## LuRe6Sn6 (P6/mmm), -2.4% biaxial strain in the (0001) plane
PBEsol results
out-of-plane strain normal to (0001): 1.907 %